First-principles data

HfCeCa2N4 [No. 10] by r²SCAN → volume 14.3 Å³/atom
PuCuRbBr6 [No. 15] by r2SCAN+U+rVV10 → volume 34.9 Å³/atom